Simulation summary

a-InGaZnO$_4$ model prepared by cooling at 3 K/ps, O atom (neighbours Ga at 1.86 Å (which has 4 O), In at 2.06 Å (5 O), In at 2.20 Å (5 O)), defect-free melt-quenched model 2, after rearrangement to a lower-energy configuration, 1 eV broadening, energies calibrated against the measured peak of ZnO
functional: LAK with a full core hole on r2SCAN geometries
remark: not checked against measurements; a learned potential made the glass
cross section at the 1st of 3 maxima in the O K-edge NEXAFS spectrum: 0.77 Mb
X-ray absorption cross-section σ at the 2nd of 3 O K-edge peaks: 0.99 Mb
σ$_{peak}$ (O K-edge XAS, peak 3 of 3): 0.58 Mb

low-cristobalite SiO$_2$(101) carrying 4.9 single silanol (≡Si–OH) sites per nm², etch step (*O)2TiF2 + HF(g) → (*O)TiF3 + *OH (HF breaking the Ti-O back bond; once the site has reacted with 1 HF; Ti in place of the reacting Si atom; the site also has a dative bond to *OH), supercell cross-section 1.63 nm²
functional: r2SCAN+rVV10
remark: this method missed its lab check on barriers
activation energy from the adsorbed state: 0.51 eV
energy of the transition state with respect to the infinitely separated reactants: -0.21 eV
back-reaction barrier from an intermediate: 0.33 eV

the gas-phase dissociation Hf(tBu)(OMe)3 → Hf(OMe)3 + tBu
functional: PBE0-D3(BJ)//ωB97X-D3(BJ)
remark: not checked against measurements
BDE(0 K): 2.73 eV

bare alpha-Al$_2$O$_3$ (0001), Ta atom (in C8H24N4Ta; bonded to 4 N, and to O of the surface) of reacted Ta(NMe2)5 (split into C8H24N4Ta (on Al and O) and C2H6N (on Al)), surface concentration Γ = 0.73 nm⁻²
functional: HSE06 ΔSCF on r2SCAN+rVV10 geometries
remark: not checked against measurements; other products may be lower; less sure, as electrons probably drifted into a level that the hole pulls down; less sure for a transition metal in a compound
core-level Ta 4f7/2 binding-energy shift (relative to Ta bonded to 5 N in gaseous Ta(NMe2)5): 1.70 eV

adsorbate-free Ir(111), reacted ZnEt2 (split into C2H5Zn (on Ir) and C2H5 (on Ir)), surface concentration Γ = 0.98 nm⁻²
functional: r2SCAN on r2SCAN+rVV10 geometries
remark: other products may be lower
work function after adsorption: 5.08 eV

4H-silicon carbide (space group P6$_3$mc), carbon vacancy neighboring a magnesium atom occupying a silicon lattice site, 4H polytype, charge +1, spin 1/2, on the hexagonal site of Si and the quasi-cubic site of C, about C1 symmetry, nucleus: Si with 4 C at 1.85 to 1.89 Å, 1.85 Å from the atom with the most spin, mean of 2 alike
functional: PBEsol on HSE06 geometries
remark: the isotropic part lacks core polarization
²⁹Si isotropic hf coupling (A$_{xx}$ + A$_{yy}$ + A$_{zz}$)/3: 15.0 MHz
anisotropic ²⁹Si hyperfine constant b (A∥ = a + 2b): -1.00 MHz

ordered Hf$_{0.5}$Zr$_{0.5}$O$_2$ (space group P2$_1$), nitrogen in an interstitial position, atomically ordered alloy
functional: r2SCAN with HSE06 band edges
remark: a lower state may be missing; such peaks were too low in GaN
luminescence peak if a centre of charge 0 captures an electron radiatively: 1.56 eV

free-standing TiO$_2$ in the rutile structure (P42/mnm, (001) slab, thickness = 10 cation layers), 2×2 slab model with a 84 Å² cross section, 4 H$_2$O added to each of its two faces
functional: LDA on r2SCAN+rVV10 geometries
remark: the same calculation in r2SCAN+rVV10 missed its lab check
surface formation energy (mean of both faces, relative to the crystal and free H2O at 0 K): 0.23 J m⁻²
total-energy change on adsorption per H$_2$O added to the pristine slab (negative if stabilizing): -1.777 eV

a-Si$_3$N$_4$ with 4.3 NH$_2$/nm² and 4.3 NH/nm², reaction [C7H5O2]* + MoO2Cl2 → Cl* + [C7H5O2]MoO2Cl at a full inhibitor layer of benzoic acid (bound by PhCOOH + NH2* → C7H5O2* + NH3; 4.3 per nm²), less one molecule per cell,, simulation cell cross-section 1.16 nm²
functional: rev-vdW-DF2//r2SCAN+rVV10
remark: not checked against measurements; from a constrained structure, not a true saddle; its edge-sharing tetrahedra may be unusually reactive; one patch of a glass that a learned potential made; the slab has a lower form; the true top may be higher
energy of the transition state with respect to the separated reactants: 0.97 eV
activation barrier from the adsorbed state: 1.49 eV

LaRh$_3$ (space group R-3m), DFT-r2SCAN optimised crystal structure
functional: DFT-r2SCAN
⟨v$_F$⟩: 3.31 ×10⁵ m/s

Nb(110) with 0.8 F per nm² on its terrace, etch step *NbOF + *F → NbOF2(g) (the Nb is an adatom, and takes F from the terrace), 1.23 nm² cell
functional: r2SCAN+rVV10
remark: not checked against measurements; a higher saddle may lie on the way
E$_a$: 0.67 eV
reverse activation energy from the adsorbed products: 0.09 eV

free pair of neutral magnesium and tantalum atoms, lowest-lying state found, measured from the free-atom dissociation limit
functional: scalar-relativistic CCSD(T)
remark: not checked against measurements
two-body interaction energy at 0.25 Å separation: 8332.9 eV
two-body interaction energy at 0.3 Å separation: 5290.3 eV
two-body interaction energy at 0.35 Å separation: 3515.4 eV
two-body interaction energy at 0.4 Å separation: 2437.4 eV
two-body interaction energy at 0.45 Å separation: 1741.5 eV
two-body interaction energy at 0.5 Å separation: 1264.9 eV

splitting of chemisorbed SiH$_2$N(CH$_3$)$_2$ into adsorbed SiHN(CH$_3$)$_2$ and a hydrogen adatom on Si-terminated MoSi$_2$(112) with the tetragonal structure
functional: harmonic transition-state theory on rev-vdW-DF2
remark: this method missed its lab check on barriers
log10(k$_1$/s⁻¹), forward step, T = 200 °C: 6.5
log10(k$_1$/s⁻¹), forward step, T = 300 °C: 7.7
log10(k$_1$/s⁻¹), forward step, T = 400 °C: 8.5

thermal ALD of Al3Ti on Al-terminated Al3Ti(110) from Ti(C6H6)2, then Al(CH3)3, then H2, doses: 10 Pa for 2 s then 100 Pa for 10 s then 100 Pa for 10 s, with 5 s purges
functional: a mean-field microkinetic model on RPBE//rev-vdW-DF2 (worse than guessing on published processes)
remark: this model missed its lab check; the model has no sink for the precursor's carbon, so any that stays limits growth; saturation is unsure, as dense layers rebuild the surface; no growth of Al3Ti; that may be false, as this functional puts deposition too far uphill
net Al atom uptake per ALD cycle at 100 °C: 0.00 atoms/nm²
net Ti atom uptake per ALD cycle at 100 °C: 0.00 atoms/nm²

gaseous CF3CHF, name: 1,2,2,2-tetrafluoroethyl radical
functional: r2SCAN-D4//ωB97X-D3(BJ)
remark: this method's mean absolute error is over its lab check's limit
adiabatic electron affinity: 1.29 eV

gas-phase reaction W(NEt2)6 → WH(NEt2)5 + EtN=CHMe
functional: PBE0-D3(BJ)
remark: not checked against measurements
enthalpy of activation at 298 K (one step): 225.9 kJ mol⁻¹
ΔS^‡ for one step at 298 K, 1 bar: -4 J/(mol K)